orthorhombic LaScO3 (space group Pnma) by r²SCAN → r2SCAN phonon thermal conductivity κph in the direction of best heat conduction at 300 K 5.55 W m⁻¹ K⁻¹
SrZn2O3 (space group Immm) by HSE06 → net magnetic moment μ 0.00 μB per atom
BaTm₂O₄ (space group No. 63) by Boltzmann equation in r2SCAN → fractional contribution of intermode tunnelling to κph at T = 300 K from the phonon Boltzmann equation in r2SCAN 4.50 %, κL anisotropy (max/min) at 300 K from the r²SCAN phonon BTE 1.67, lattice thermal conductivity along the least conductive direction at 300 K (BTE, r2SCAN) 6.18 W m⁻¹ K⁻¹, average frequency-normalised phonon linewidth at 300 K (Boltzmann transport, r2SCAN) 2.27 %, orientation-averaged phonon thermal conductivity at 300 K from r²SCAN Boltzmann transport calculations 7.65 W m⁻¹ K⁻¹, average lattice thermal conductivity at 300 K for a grain size of 20 nm (r2SCAN) 3.45 W m⁻¹ K⁻¹
ilmenite MgTiO₃, temperature: 300 by Boltzmann equation in the hybrid HSE06 → direction-averaged lattice thermal conductivity κ_lat at 300 K from the HSE06 phonon BTE 11.14 W m⁻¹ K⁻¹, lowest directional lattice thermal conductivity at 300 K from the Boltzmann transport equation with HSE06 10.48 W m⁻¹ K⁻¹, lattice thermal conductivity anisotropy ratio κ_max/κ_min at 300 K (BTE, HSE06) 1.10, average phonon linewidth-to-frequency ratio at 300 K from the Boltzmann transport equation with HSE06 1.92 %, HSE06 BTE fraction of phonon thermal conductivity arising from intermode tunneling at 300 K 5.21 % [lab value: thermal conductivity 6.7 W/(m K) (ceramic, 298 K, 1.7% porosity)]
Ag2HgSiTeS3 (space group Cm), (001) surface by r2SCAN+rVV10 → γ_surf 0.42 J/m²
Ba₃Mo₂O₇ (space group No. 139) by HSEsol → net magnetic moment μ 0.00 μB per atom
ScB3O6 (space group C2) by r²SCAN → modulus of rigidity (G) 26 GPa, E 70 GPa
NaBiTe2 (space group Fd-3m) by r2SCAN+rVV10 → ΔHf -0.64 eV atom⁻¹